DFT results

PET-OMAD-S (machine-learned potential) predicts that MgIr2In [Fm-3m] has a formation energy per atom of -0.20 eV atom⁻¹. SCAN gives Ta3V2CN4 [P-6m2, no. 187] a formation energy per atom of -1.07 eV atom⁻¹. r2SCAN meta-GGA gives Fe5Ga [Cmmm, no. 65] a formation energy per atom of -0.07 eV atom⁻¹. r²SCAN+D3(BJ) gives TaZr2S6 [P-3m1] a formation energy per atom of -1.64 eV atom⁻¹. vdW-DF2 gives Ti3Mn [Immm, no. 71] a formation energy per atom of -0.19 eV atom⁻¹. MACE-MPA-0 (machine-learned potential) predicts that Mg5S2Te3 [I-4m2, no. 119] has a formation energy per atom of -1.08 eV atom⁻¹. SCAN predicts that InGaPBi [P2221, no. 17] (remark: doubtful: it includes the strain energy of another functional's geometry) has a formation energy per atom of -0.10 eV atom⁻¹. r²SCAN+D4 predicts that Bi2Sb4O8Te [P-1] has a formation energy per atom of -1.21 eV atom⁻¹.